First-principles data

Within r²SCAN+rVV10, Sc<sub>2</sub>In<sub>2</sub>GaN<sub>5</sub> in C2/m (remark: doubtful) is found to have a m<sub>e</sub>* of 0.52 mₑ.